First-principles data

1. amorphous HfO2 with 6.7 OH groups/nm², S atom (in a molecule with no bond to the surface; bonded to 3 O and C) of intact adsorbed MeSO3H, coverage 0.84 per nm²: r²SCAN+rVV10 (remark: one small patch, and a learned potential made the glass; at best metastable, as a reacted form is lower) shortest S–O bond length 1.43 Å, longest S–O bond length 1.56 Å, r(S-C) 1.77 Å, vertical offset Δz from the highest non-H atom of the pre-adsorption surface -0.1 Å